Calculated properties

Compound & System & Functional & Remark & Result \\
\hline
amorphous SiO$_2$ with a methylated surface, used as a model of SiOCH, having 2.8 Si-CH$_3$ and 1.4 OH per square nanometer & reaction O-H* + Si(OH)(OtBu)3 → O-Si(OH)(OtBu)2* + tBuOH (Si(OH)(OtBu)3 = tris(tert-butoxy)(hydroxy)silane), 10 Pa gas pressure, 1.45 nm² cell & transition-state theory on ωB97M-V//r²SCAN+rVV10 & r2SCAN+rVV10 missed its lab check on sticking probabilities; one patch of a glass that a learned potential made; the slab may have a lower form & log10 of the net rate per site in s⁻¹, ignoring competing reactions (150 °C) -5.2; log10 of the net rate per site in s⁻¹, ignoring competing reactions (250 °C) -5.0; log10 of the net rate per site in s⁻¹, ignoring competing reactions (350 °C) -4.9; log10 of the net rate per site in s⁻¹, ignoring competing reactions (450 °C) -4.8 \\
OH-terminated amorphous Al$_2$O$_3$ (7.2 OH nm⁻²) & reaction O-[C3H9Si]* + MoCp2H2 → O-MoH(C5H5)2* + [C3H9Si]H (MoCp2H2 = bis(cyclopentadienyl)dihydridomolybdenum) at a full inhibitor layer of (dimethylamino)trimethylsilane (bound by SiMe3(NMe2) + H* → SiC3H9* + C2H7N; 2.7 per nm²), 10 Pa gas pressure, 1.11 nm² cell & transition-state theory on HSE06-D3(BJ)//r²SCAN+rVV10 & not checked against measurements; from a constrained structure, not a true saddle; one patch of a glass that a learned potential made; the slab has a lower form; with estimated vibrations & log10 of the net rate per site in s⁻¹, ignoring competing reactions (150 °C) -35.7; log10 of the net rate per site in s⁻¹, ignoring competing reactions (250 °C) -29.1; log10 of the net rate per site in s⁻¹, ignoring competing reactions (350 °C) -24.5 \\
clean molybdenum (110) surface & reaction Ru(tmm)(CO)3 → Ru(tmm)(CO)2* + CO* (Ru(tmm)(CO)3 = tricarbonyl(trimethylenemethane)ruthenium) at a full inhibitor layer of butanal (bound by butanal → C4H7O* + ½ H2; 5.9 per nm²), less one molecule per cell,, 10 Pa gas pressure, 1.54 nm² cell & transition-state theory on r²SCAN+rVV10 & not checked against measurements; a spectator ligand has slipped on or left its metal; from a constrained structure, not a true saddle; the inhibitors move aside, over an unknown barrier; the top may be a constrained point on the way into the layer; with estimated vibrations & log10 of the net rate per site in s⁻¹, ignoring competing reactions (150 °C) -21.2; log10 of the net rate per site in s⁻¹, ignoring competing reactions (250 °C) -17.7; log10 of the net rate per site in s⁻¹, ignoring competing reactions (350 °C) -15.5 \\
β-Si$_3$N$_4$(0001) (surface groups per nm²: 6.0 Si-H, 6.0 NH) & reaction BuSH → SBu* + H* (by S-H scission, opening one of the surface's Si-N bonds; BuSH = butanethiol), 10 Pa gas pressure, 1.50 nm² cell & transition-state theory on rev-vdW-DF2//r²SCAN+rVV10 & this method missed its lab check on sticking probabilities; a lower path may exist; the product can fall back, so it assumes a further step that takes 1 s; with estimated vibrations & log10 of the net rate per site in s⁻¹, ignoring competing reactions (150 °C) -21.9; log10 of the net rate per site in s⁻¹, ignoring competing reactions (250 °C) -20.4; log10 of the net rate per site in s⁻¹, ignoring competing reactions (350 °C) -19.3; log10 of the net rate per site in s⁻¹, ignoring competing reactions (450 °C) -18.6 \\